Calculated properties

Formula & Symmetry & System & Theory & Remark & Result \\
\hline
gas-phase reaction GeH$_{4}$ + CH$_{3}$CH$_{2}$OH → GeH$_{3}$OCH$_{2}$CH$_{3}$ + H$_{2}$ & - & - & transition-state theory with Eckart tunneling on r²SCAN-D4//ωB97X-D3(BJ) & the same calculation in ωB97M-V missed its lab check on rates & log10 rate constant (cm3 molecule-1 s-1, 100 °C, high-P limit) -35.0; log10 rate constant (cm3 molecule-1 s-1, 200 °C, high-P limit) -30.4; log10 rate constant (cm3 molecule-1 s-1, 300 °C, high-P limit) -27.4; log10 rate constant (cm3 molecule-1 s-1, 400 °C, high-P limit) -25.2 \\
clean m-HfO$_{2}$(-111) & - & one impact of a neutral 25 eV Ne atom, at normal incidence, lateral offsets 0.80 Å from O (1.2 Å down from the top) and 1.59 Å from Hf (1.2 Å down from the top), surface at 0 K, at F$_{max}$ on the projectile & r²SCAN+rVV10 on r²SCAN geometries & not checked against measurements; one trajectory, not a mean & potential energy relative to the slab at rest and the projectile at infinity 10.58 eV \\
pristine p(2×2)-reconstructed Ge(100) with buckled dimers & - & Cl atom (bonded to Ge of the surface) of reacted Si2Cl6 (split into Cl5Si2 (on Ge) and Cl (on Ge)), surface coverage 0.78 nm⁻² & HSE06 ΔSCF on r²SCAN+rVV10 geometries & its lab check passed, but had no case like this; other products may be lower & Cl 2p3/2 BE (vs. E$_{vac}$ of the adsorbate-free surface, one-point calibration to experiment) 203.06 eV \\
wurtzite GaN & P63mc & Be on Ga's site next to Si on Ga's site, charge 0, Cs symmetry & PBEsol at r²SCAN's lattice & - & average Si–N bond length over 4 bonds to the defect Si 1.792 angstrom; average Be–N bond length over 3 bonds to the defect Be 1.797 angstrom \\
H$_{2}$O$_{2}$/F⁻ oxidation of the Si-H bond in the SiGe cluster model Si(GeH$_{3}$)$_{3}$-H, in water & - & extra explicit H2O: 3, etchant: 1 M and preassociated, oxidation: multistep & LC-ωPBE-D3(BJ)/SMD//B3LYP-D4 & this method missed its lab check & largest free energy barrier at 25 °C measured from the reactants or any preceding minimum 157.9 kJ/mol; log10 of the per-bond transition state theory rate in s⁻¹ at 25 °C with 1 M preformed etchant complex -14.9 \\
Y$_{2}$Si$_{2}$O$_{7}$ in non-crystalline form & - & one Ne atom, at one cell's bottleneck, in a ring of 2 Y, 2 Si and 4 O atoms, centred 1.53 Å from the nearest atom of the undisturbed glass, closest contact Ne to O 2.32 Å & rev-vdW-DF2 on r²SCAN+rVV10 geometries & not checked against measurements; a learned potential made the glass; bonds of the glass change & activation energy for permeation, from the gas phase to the top of the easiest path through the glass 2.25 eV; E$_{a}$ for diffusion (highest transition state on the easiest route through the glass vs. the most stable site) 2.19 eV \\
H/Si$_{0.5}$Ge$_{0.5}$(100)-(2×1) at a coverage of one H on each dimer atom & - & etch step (*Si)2Si(OH)2 + H2O(g) + H2O(g) → (*Si)Si(OH)3 + *SiH + H2O(g) (H2O breaking the Si-Si back bond, with a second H2O as the proton's relay; once the site has reacted with 1 H2O), Si site with initial bond lengths Si–O 1.64 and 1.65 Å, Si–Si 2.36 and 2.36 Å, cleavage of the 2.36 Å bond, 1.22 nm² surface cell & HSE06-D3(BJ)//r²SCAN+rVV10 & its k-points omit Γ, so the gap may be too wide; one random arrangement of the alloy & calculated band gap of the thin slab before the reaction step, including surface states 2.11 eV; position of the slab's highest filled level prior to reaction, with the vacuum level set to zero -5.20 eV; E$_{LUMO}$ (slab, before reaction, vs. vacuum) -3.09 eV; calculated HOMO–LUMO gap of the thin slab at the transition state, including surface states 1.69 eV; calculated electronic gap of the thin product slab (surface states included, no gas-phase products present) 2.20 eV; E$_{HOMO}$ − E$_{vac}$ of the slab (after the step, any gaseous product desorbed) -5.36 eV \\
cubic CoAl & Pm-3m & (110)[001] shear superimposed on a constant hydrostatic tensile stress of 2 GPa, other stress components relaxed, stress and strain relative to the hydrostatic state & r²SCAN & run without spin, though a magnetic state lies lower at the highest stress & lowest vibrational frequency of a small supercell strained 24.5% in shear (rigid translations removed, imaginary shown as negative) 1.37 THz \\
the reaction SiCl4* → SiCl3* + Cl* on Si-terminated IrSi(011) (axes b < a < c) precovered with 10.2 P per nm² & - & 1.57 nm² cell & RPBE//rev-vdW-DF2 & the surface itself rearranges; the layer rearranges into a higher form than its reference, and a lower one may exist; an adsorbed state may be short-lived; DFT didn't follow the whole path & E$_{a}$,rev (from separately adsorbed products) 0.50 eV \\
AlN & - & Be–vacancy complex (Be$_{\mathrm{Al}}$–V$_{\mathrm{N}}$), charge -1, spin 1/2, about Cs symmetry, nucleus: N with 4 Al at 1.87 to 1.92 Å, 3.66 Å from the atom with the most spin, mean of 2 alike & r²SCAN on HSE06 geometries & in a test radical the isotropic part was over 25% off the all-electron value & a$_{iso}$(¹⁴N) 4.48 MHz; ¹⁴N anisotropic hyperfine constant b (A∥ = a + 2b) 0.62 MHz \\
Nb$_{2}$O$_{5}$ in non-crystalline form & - & reaction Nb-O + H2 → Nb-H + H-O of one molecule with one Nb-O bond, scission of a representative 2 Å bond, with 6 O around the attacked niobium and 2 Nb subtending 163° at the leaving oxygen & r²SCAN on r²SCAN+rVV10 geometries & barely checked against measurements; a learned potential made the glass; probably about 0.2 eV too low, to judge by coupled cluster on molecules; the search is unsure in glasses with a metal; reducing the cations instead may be far more favourable; the attacked bond doesn't fully break; a higher saddle may lie on the way & energy of the activated complex relative to the free gas and the bare glass 1.84 eV; barrier to reaction from the molecule's energetically most favourable state beside the bond 1.28 eV \\
β-Ga$_{2}$O$_{3}$ & C2/m & Ca–vacancy complex (Ca$_{\mathrm{Ga}}$–V$_{\mathrm{Ga}}$), Ga site of CN 4 (mean Ga–O 1.84 Å) plus Ga site of CN 6 (mean Ga–O 2.00 Å), net spin 2 μB at charge +2, 1 μB at charge +1, metastable at charges +2 and +1 & DD-r²SCAN & one charge is never the lowest (negative U); the same atoms are lower as another defect; may be a broken-symmetry spin state; such values missed their lab check & accepting-mode phonon energy ħΩ for charge state +2, along the +2/+1 configuration coordinate 35 meV; reorganisation energy λ for q = +1, starting at the q = +2 equilibrium geometry 1.43 eV; electron–phonon coupling strength (Huang–Rhys factor) in charge state +1, from the geometry of charge state +2 33; accepting-mode phonon energy ħΩ for charge state +1, along the +2/+1 configuration coordinate 38 meV; spectral width of the emission at T = 0 K (e⁻ capture, initial q = +2) 0.63 eV \\
oxygen vacancy in amorphous In–Si–O (In:Si = 5:1) & - & mean over sites, Fermi level at the conduction band minimum, against ½O$_{2}$ & HISS & a learned potential made the glass; not checked against measurements & E$_{f}$ (q = +2) 3.73 eV \\
Sn_3/WC(0001)-W (clean surface, W-terminated) & - & most stable cluster geometry obtained, surface reaction not included & RPBE & the same calculation in r2SCAN+rVV10 missed its lab check & energy gain per atom on clustering of isolated adatoms (positive if clustering is favourable) 0.40 eV; dissociation energy for loss of one atom as an isolated adatom 0.61 eV; binding energy per atom relative to free atoms (positive = bound) 3.81 eV \\
amorphous ZrO2 between TiN(001) electrodes with 5.2 more O per nm² & - & Ti atom (bonded to 5 N at 2.00 to 2.16 Å and 1 F at 2.10 Å; bonded to the added F; in the electrode's outer plane) at F on O's site (1.9 Å into the amorphous ZrO2 from the electrode's outer plane) in a stack & r²SCAN ΔSCF & atoms' shifts narrowly missed their lab check; one small model of the interface & Ti 2p CLS vs. the same atom with the defect absent -0.40 eV \\
tetragonal Ti$_{2}$CN & I4$_{1}$/amd & vacancy-assisted Ir migration, atomically ordered alloy, impurity substituting for titanium and paired with a vacant titanium site & PBEsol on r²SCAN geometries & the same calculation in r2SCAN missed its lab check & Q at fixed vacancy concentration 3.89 eV \\
Al(CH$_{3}$)$_{3}$I adsorbate on Al/Cu-terminated θ-phase CuAl$_{2}$(101) & - & - & RPBE//rev-vdW-DF2 & the same calculation in rev-vdW-DF2 missed its lab check & ΔE$_{form}$ (ref. Al(s), CH$_{4}$(g), HI(g), H$_{2}$(g)) 0.90 eV \\
amorphous In-Ga-Zn-O (In:Ga:Zn = 5:1:6) & - & O atom (bonded to 2 In and 2 Zn; 2.85 Å from the defect) at interstitial H (charge -1; as H on metal; nearest metals In at 1.8 Å, Ga at 2.2 Å, Zn at 2.6 Å, Zn at 2.7 Å and Ga at 2.9 Å) & r²SCAN & such values missed their lab check; a learned potential made the glass; usually not the lowest form at this charge & ¹⁷O quadrupolar coupling constant C_Q -2.90 MHz; quadrupole asymmetry parameter η 0.29 \\
Cu(111) (clean) & - & band of the skeletal bend at CH bonded to two C and Ru (mixed with the antisymmetric Ru-C stretch of CH bonded to two C and Ru; 2 modes per cell) at the reacting site after the step RuCp2 → Ru(C5H5)* + C5H5*, simulation cell of 0.9 nm² & r²SCAN+rVV10 & such values missed their lab check in r2SCAN+rVV10; the product may have lower forms & intensity-weighted harmonic frequency ΣI_iω_i/ΣI_i 565 cm-1; ω$_{harm}$ (D in place of H) 499 cm-1 \\
non-crystalline Ga-Zn oxide of metal composition Ga:Zn = 1:5 & - & O atom (bonded to 1 Ga and 2 Zn at 1.82 to 1.97 Å) (the higher in coupling of 2 such), melt-quench model no. 4, without defects & r²SCAN with semicore states & such values missed their lab check; a learned potential made the glass & ¹⁷O quadrupolar coupling constant C_Q 5.66 MHz \\
hexagonal NbSi$_{2}$ & P6$_{2}$22 & vacancy-assisted Ir migration, replacing silicon, with a silicon-site vacancy as its partner & r²SCAN & this method missed its lab check & Q at fixed vacancy concentration 0.39 eV \\
gaseous Sn(CH2Ph)Cl3 & - & name: (benzyl)trichlorotin & G0W0@ωB97X-D3(BJ)//ωB97X-D3(BJ) & - & binding energy of the occupied level numbered 1 from the HOMO, degenerate sets counted once 9.1 eV \\
rutile TiO$_{2}$ & P4$_{2}$/mnm & Pd on the Ti site, charge -2, spin 1, about D2h symmetry, nucleus: Pd with 6 O at 2.10 to 2.16 Å, part of the defect and with the most spin & r²SCAN on HSE06 geometries & transition-metal guests' couplings missed their lab check; the orbital term is left out, and may be large & Pd-105 anisotropic hf coupling b (A$_{parallel}$ = a$_{iso}$ + 2b) 3.00 MHz \\
the aqueous cleavage of the Si-N bond of SiF3-NHSiH3 (a cluster model of silicon nitride) by F⁻ & - & 2 further explicit waters, etchant at 1 mol/L, associative path & ωB97M-V/SMD//B3LYP-D4 & this method missed its lab check; ωB97M-V's Si-N barriers are far below those from measured etch rates & largest free energy barrier at 25 °C measured from the reactants or any preceding minimum 51.8 kJ/mol; decadic logarithm of the Eyring–Polanyi rate per bond in s⁻¹ at 25 °C with etchant at 1 mol dm⁻³ 3.7 \\
gaseous Mn(EtCp)(OH)⁺ & - & quintet, cation of: (ethylcyclopentadienyl)(hydroxo)manganese & ωB97X-D3(BJ) & - & net Hirshfeld charge on the Mn atom 0.54 e; stockholder (Hirshfeld) charge on the ethylcyclopentadienyl ligand 0.61 e; OH group charge (Hirshfeld) -0.16 e; Hirshfeld spin population on the Mn atom 4.04; Hirshfeld spin population on the ethyl-Cp ligand -0.22; Hirshfeld spin density on the hydroxide ligand 0.18 \\
non-crystalline In-Ga oxide of metal composition In:Ga = 2:1 & - & O atom (bonded to 3 In; 1.90 Å from the defect) at interstitial H (charge -1; as a hydroxyl; nearest metals Ga at 2.5 Å, In at 2.7 Å, In at 2.8 Å, In at 3.0 Å and In at 3.1 Å) & r²SCAN & such values missed their lab check; a learned potential made the glass; it may ionize in a larger cell; metals trap two of the electrons, and in HSE06 such forms are almost never as stable as charge +1; includes a lasting rearrangement of the glass & ¹⁷O quadrupolar coupling constant C_Q 3.30 MHz; quadrupole asymmetry parameter η 0.34 \\
SnF$_{4}$(001) surface & - & top Sn atom (originally bonded to 6 F) carrying 1 CF3COO (the surface has 1 F fewer), cell area 1.65 nm² & r²SCAN+rVV10 & - & Sn Bader charge 2.81 e; Σq_Bader over the ligands -0.60 e; displacement of the Sn atom away from the surface -0.02 angstrom; smallest bond length linking the tin atom to the surface 2.03 angstrom; number of remaining Sn–surface bonds 4 \\
slab model of the orthorhombic Pca21 ZrO$_{2}$ (001) surface (free-standing, 6 cation layers) & - & c polar, 53 Å² 1×2 cell, 2 × (OH⁻ on the P+ surface, H⁺ on the P− surface), 2 Sc replacing Zr in the outermost cation layer at P−, 1 oxygen vacancy per cell & PBEsol on r²SCAN+rVV10 geometries & not checked against measurements; sensitive to the arrangement of H & change in vacuum-level offset upon doping (positive-polarization face minus negative-polarization face) 0.04 eV \\
reaction 1.362 W(s) + CO(g) → 0.02128 W17O47(s) + WC(s) & - & - & RPBE//rev-vdW-DF2 & not checked against measurements & ΔE$_{elec}$ of reaction -2.03 eV; ΔG$_{rxn}$ (200 °C, each gas at 1 bar) -1.10 eV; ΔG$_{rxn}$ (300 °C, each gas at 1 bar) -0.91 eV; ΔG$_{rxn}$ (400 °C, each gas at 1 bar) -0.72 eV \\
rhombohedral Bi$_{2}$Se$_{3}$ & - & As on the Se site, Wyckoff position 6c, coordinated by 3 Bi at an average distance of 2.85 Å & r²SCAN+rVV10 with HSE06 band edges & spin-orbit coupling matters here, and is left out; a charge may not be stable; an unsure finite-size correction; this method missed its lab check & (5+/-) level relative to the valence band maximum 0.12 eV; (5+/-) level's depth below the conduction band minimum 0.68 eV \\
N$_{2}$O on the (0001) surface of ruthenium precovered with 5.9 chlorine atoms per nm² & - & A = 1.02 nm² & optB88-vdW//rev-vdW-DF2 & the same calculation in rev-vdW-DF2 missed its lab check on clean surfaces & energy of adsorption (negative = exothermic) -0.78 eV \\
Ag at the coincidence-site interface formed by joining Mo(110) to Ti(0001) & - & solute on the most compressed Mo position, 1 solute per 1.05 nm² of interface area, 15:14 surface unit-cell matching, 0.4° relative rotation, Ti strains 1.4% and -0.6% & r²SCAN & not checked against measurements; an idealized interface, with no sites tried inside the Ti; the partner has distorted; a lower, rearranged form isn't counted & solute segregation energy, referenced to a substitutional site in bulk Mo (negative values favour segregation) 0.17 eV \\